Computed values

r²SCAN run on Pt at the symmetric [1-210] tilt grain boundary with (10-12) boundary plane in hcp Ru, solute concentration at the boundary of 1 atom/0.69 nm² (remark: only its sign was checked against measurements) finished: Δ(2γ_int) per solute atom in the Rice-Wang model, solute in the as-cleaved position (negative = embrittling) = -0.25 eV, solute-induced change in work of separation, without solute migration to a more stable surface site = -0.06 J/m²
PBEsol run on rutile TiO2 with 1 Ti replaced by Hf in a supercell of 8 formula units, (110) epi layer, fully strained to MoO2, sp. gr. Cm, ideal rutile cell setting, a ≤ b (remark: not checked against measurements; for one orientation of the dopants; undoped rutile TiO2 comes out much too soft; includes local shifts around the defects) finished: mean Ti polar displacement along the a axis = 0.032 angstrom, average polar shift of Ti in the b direction = 0.032 angstrom, average Ti polar off-centering along c = 0.001 angstrom
PBE0-D3(BJ) on r2SCAN+rVV10 geometries run on amorphous SiOCN containing 11 atomic percent hydrogen (modeled as Si40O40N18C10H14), reaction Si-O + HF → Si-F + H-O of one molecule with one Si-O bond, for one reaction site picked to give a low-energy product, where O joining 2 Si at 144° is displaced from Si bonded to 3 O and 1 C, breaking a 1.64 Å bond (remark: the glass is a bond-switching model) finished: calculated gamma-point energy gap of the simulation cell before exposure to the molecule = 6.46 eV, calculated band gap Eg of the simulation cell (Γ point, pre-reactive complex) = 6.42 eV, calculated gamma-point energy gap of the simulation cell at the TS geometry = 6.40 eV, calculated zone-centre energy gap of the cell at the product geometry = 6.44 eV
PBEsol run on HfRh3 (Pm-3m), r2SCAN structure finished: areal ballistic conductance for transport normal to the (001) plane = 1.04 ×10¹⁵ S/m², areal ballistic conductance for transport normal to the (110) plane = 1.03 ×10¹⁵ S/m², areal ballistic conductance for transport normal to the (111) plane = 1.06 ×10¹⁵ S/m²
r²SCAN run on SiGe:Ga (F-43m, [Ga] = 1.5×10²¹ cm⁻³, 6.25% of the Si sublattice), atomically ordered alloy, neutral dopants on a regular lattice, r2SCAN cell of the dopant-free crystal (remark: the same calculation in HSE06 missed its lab check) finished: change in conductivity effective mass on including SOC (pristine host, rigid-band model, same hole density) = 5 %
ωB97X-D3(BJ) run on transition state of the gas-phase ligand exchange Pt(acac)2 + AlH(CH3)2 → PtH(acac) + Al(acac)(CH3)2, singlet path; acac: acetylacetonate finished: forming Al–O bond length = 1.91 angstrom, Mayer bond order of the developing aluminum–oxygen bond = 0.49
HSE06 on r2SCAN geometries run on low-density amorphous InGaZnO4 (4.75 g/cm³), Zn atom (bonded to 4 O; 3.30 Å from the defect) at an O vacancy holding one H (charge +1; as H on metal; the missing O was bonded to 2 In and 1 Ga; nearest metals Ga at 1.7 Å, In at 2.1 Å, Zn at 3.3 Å, In at 3.4 Å and In at 3.6 Å) (remark: such values missed their lab check; a learned potential made the glass; includes a lasting rearrangement of the glass) finished: C_Q (e²qQ/h) of ⁶⁷Zn = -31.6 MHz
harmonic transition-state theory on r2SCAN+rVV10//rev-vdW-DF2 run on ligand-dissociation step Mo(N(CH3)2)* ⟶ Mo* + N(CH3)2* at the Mo(321) surface (remark: the same calculation in rev-vdW-DF2 missed its lab check on barriers) finished: log10(k1/s⁻¹), forward step, T = 200 °C = 9.0, log10(k1/s⁻¹), forward step, T = 300 °C = 9.7, log10(k1/s⁻¹), forward step, T = 400 °C = 10.1, 300 °C reverse rate constant per site at unit coverages, log10(k/s⁻¹) = 6.6
PBEsol run on rutile TiO2 with 1 Al for Ti and 1 interstitial H in 8 formula units, lowest arrangement found, (110) film clamped to the lattice of IrO2, space group P1 (remark: not checked against measurements) finished: ΔE_strain relative to the unstrained structure = 138.4 meV per formula unit, average in-plane stress (tensile positive) = 6.1 GPa, in-plane strain ε∥ applied via the basal lattice parameter (> 0 for tension) = -2.49 %, in-plane lattice-mismatch strain via c (negative if compressive) = 7.48 %
rev-vdW-DF2 run on SiH2CH2CHCH2 on Si-terminated NiSi2(111) finished: adsorbate net charge from Bader charge analysis = -0.99 e, change in work function due to adsorption of one adsorbate per 1.15 nm² = -0.32 eV, highest harmonic vibrational frequency of the adsorbate = 2963 cm⁻¹
ωB97M-V//ωB97X-D3(BJ) run on gaseous GaMe3(OMe2), name: (dimethyl ether)trimethylgallium (remark: not checked against measurements) finished: vertical ionization potential = 8.90 eV, adiabatic ionisation potential (AIP) = 7.78 eV
r2SCAN + T-matrix run on 3C-carborundum (F-43m), substitutional Ga impurity at the Si site, charge state -1 (remark: not checked against measurements; the defect's scattering is probably a little low; a weak resonance can come from the cell's size) finished: resonance frequency for phonon scattering = 5.8 THz
ωB97M-V//PBE0-D3(BJ) run on gaseous CoI (remark: spin-orbit coupling is treated only roughly) finished: electronic ground-state spin multiplicity = 3
rev-vdW-DF2 run on bare (111)-oriented copper surface, ordered monolayer of the carboxylic acid C3H6O2 (R-COOH → RCOO* + ½ H2, R = ethyl) (remark: not checked against measurements; a small difference, which magnifies errors) finished: incremental reaction energy per added molecule (3.64 → 4.55 nm⁻², negative if exothermic) = -0.9 eV, incremental reaction energy per added molecule (4.55 → 5.21 nm⁻², negative if exothermic) = -0.4 eV
PBEsol at r2SCAN's lattice run on Si2N2O (Cmc21), N on O's site next to O on N's site, charge 0, C1 symmetry, local vibrational mode: the 2nd highest of 2, in a phonon gap (remark: its lab check passed, but had no case like this; may lie within the host's longitudinal optical band) finished: vibrational frequency in the harmonic approximation = 792 cm⁻¹
CCSD(T)//PBE0-D3(BJ) run on gas-phase reaction VO(NMe2)3 → VO(NMe2)2 + NMe2 (remark: not checked against measurements) finished: bond dissociation enthalpy at 298 K = 298.5 kJ/mol
ωB97M-V//r2SCAN+rVV10 run on TiI4 adsorbed on Si(100)-(2×1), with one H on each dimer atom, coverage 0.85 per nm², intact (remark: not checked against measurements) finished: adsorption energy, negative when adsorption is favourable = -0.60 eV
B3LYP-D4/C-PCM with no outer waters run on [Co(NH2OH)2(H2O)4]²⁺(aq), octahedral, quartet, ligand bound by 1 O on N and 1 amine N, protonated at O on N and amine N; ligand, in any protonation state: hydroxylamine finished: bond length from Co to the ligand's O on N = 2.042 Å, cobalt–amine nitrogen bond length = 2.155 angstrom, minimum Co–O(H2O) bond distance = 2.126 angstrom, d_max(Co–OH2) = 2.170 angstrom
RPBE-D3//r2SCAN+rVV10 run on AlCl3 on Si-CH3-terminated α-cristobalite SiO2(101) (4.9 Si-CH3 per nm²), molecular adsorbate, areal density 0.61 nm⁻² (remark: not checked against measurements; counts from the monomer, though the vapour can be largely dimers) finished: adsorption energy, negative when adsorption is favourable = -0.60 eV
B2GP-PLYP-D3(BJ)//ωB97X-D3(BJ) run on gaseous Ir(CO)(CNMe), name: carbonyl(methyl isocyanide)iridium (remark: not checked against measurements; a ground state's spin is unsure; the ion may have a lower form) finished: adiabatic ionisation potential (AIP) = 7.54 eV
PBE0-D3(BJ)//ωB97X-D3(BJ) run on the gas-phase dissociation BCl2(dmae) → BCl(dmae) + Cl, dmae: 2-dimethylaminoethoxo (remark: not checked against measurements) finished: 0 K bond dissociation energy = 5.04 eV
harmonic transition-state theory on optB88-vdW//rev-vdW-DF2 run on SiI2* → SiI* + I* on C49 TiSi2(021) (Si-terminated, a < c < b setting) (remark: the same calculation in rev-vdW-DF2 missed its lab check on barriers; an adsorbate has partly split; the saddle has no imaginary mode on a rigid slab) finished: log10(k1/s⁻¹), forward step, T = 200 °C = 12.2, log10(k1/s⁻¹), forward step, T = 300 °C = 12.2, log10(k1/s⁻¹), forward step, T = 400 °C = 12.2
B2GP-PLYP-D3(BJ)//ωB97X-D3(BJ) run on gas-phase dissociation nBuNH2 → CH3CH2CH2CHNH2 + H, parent molecule: butylamine (remark: not checked against measurements) finished: 0 K bond dissociation energy = 3.80 eV
RPBE + defect scattering theory run on Mo3Al (Pm-3n), off-center F on Mo's site (remark: not checked against measurements) finished: dρ_0/dc (c → 0) = 51.9 μΩ cm per at.%
HSE06 run on zinc-blende InP (F-43m), Si on P's site finished: nearest-neighbour Si–In distance, charge state 0 = 2.53 angstrom, displacement of Si from the lattice site in charge state 0 = 0.03 angstrom
transition-state theory on ωB97M-V//r2SCAN+rVV10 run on amorphous HfO2 with 6.7 OH per nm², reaction O-H* + SiH4 → O-SiH3* + H2, 1.19 nm² cell, gas at 10 Pa (remark: r2SCAN+rVV10 missed its lab check on sticking probabilities; one patch of a glass that a learned potential made) finished: log10 of the site-normalized net reaction rate in s⁻¹ at 150 °C, with competing channels neglected = -4.7, log10 of the site-normalized net reaction rate in s⁻¹ at 250 °C, with competing channels neglected = -3.6, log10 of the site-normalized net reaction rate in s⁻¹ at 350 °C, with competing channels neglected = -2.8, log10 of the site-normalized net reaction rate in s⁻¹ at 450 °C, with competing channels neglected = -2.2
transition-state theory on r2SCAN+rVV10 run on amorphous Si3N4 with 4.3 NH2 and 4.3 NH per nm², reaction N-H* + SiMe3Cl → N-SiMe3* + HCl (SiMe3Cl = chlorotrimethylsilane), 1.16 nm² cell, gas at 10 Pa (remark: this method missed its lab check on sticking probabilities; its edge-sharing tetrahedra may be unusually reactive; one patch of a glass that a learned potential made; the slab has a lower form) finished: kB T² d ln k/dT for the reaction from the adsorbed state at 250 °C = 0.93 eV, log10 of the attempt frequency for reaction from the adsorbed state in s⁻¹ at 250 °C = 10.4, decadic logarithm of the rate coefficient in s⁻¹ for reaction out of the adsorbed state at 250 °C = 1.4, log10 of the fraction of impinging molecules that react at 250 °C = -10.4
r2SCAN+rVV10//rev-vdW-DF2 run on surface reaction COOH* → CO2* + H* on the Al-terminated γ-TiAl(110) surface (remark: the same calculation in rev-vdW-DF2 missed its lab check; the slab's lower magnetic state isn't used) finished: energy barrier for the surface reaction from the adsorbed initial state = 0.76 eV
HSE06 on r2SCAN geometries run on a-In-Zn-O (cation ratio In:Zn = 1:3), O atom (bonded to 1 In and 3 Zn; 2.57 Å from the defect) at interstitial H (charge -1; as H on metal; nearest metals Zn at 1.7 Å, Zn at 1.7 Å, Zn at 2.5 Å, Zn at 2.7 Å and Zn at 2.8 Å) (remark: such values missed their lab check; a learned potential made the glass; usually not the lowest form at this charge) finished: nuclear quadrupole coupling constant C_Q of ¹⁷O = -2.21 MHz
r2SCAN+rVV10//rev-vdW-DF2 run on Ga2(NiPr2)2H4 as a crystalline solid, hypothetical C2/c molecular crystal with 2 formula units in the primitive cell, packing taken from the Al analog (remark: the same calculation in rev-vdW-DF2 missed its lab check on differences between like compounds; melting and decomposition are ignored; a very soft mode may overstate the entropy and pressure) finished: base-10 logarithm of the vapor pressure in Pa at 25 °C = -4.0, base-10 logarithm of the vapor pressure in Pa at 100 °C = 0.0, base-10 logarithm of the vapor pressure in Pa at 150 °C = 1.9, base-10 logarithm of the vapor pressure in Pa at 200 °C = 3.4, sublimation temperature at 1 Torr vapor pressure = 429 K
DD-PBE0 on HSE06 geometries run on zinc-blende gallium monoarsenide, N in an interstitial position, charge 0, spin 1/2, about C2v symmetry, nucleus: As with 1 N at 1.78 Å and 2 Ga at 2.41 Å, with the most spin finished: ⁷⁵As nuclear quadrupole coupling constant = -89.8 MHz, integrated spin magnetization in the atom's Voronoi volume = 0.616 electrons
optB88-vdW//rev-vdW-DF2 run on Ti(CH3C(CH2)CH3)(CH3)Cl2(ad) → Ti(CH3)Cl2(ad) + CH3C(CH2)CH3(ad) on Al3Ti(110) (Al-terminated) (remark: the same calculation in rev-vdW-DF2 missed its lab check; the saddle is mainly another motion than the bond's breaking) finished: energy barrier for the surface reaction from the adsorbed initial state = 0.75 eV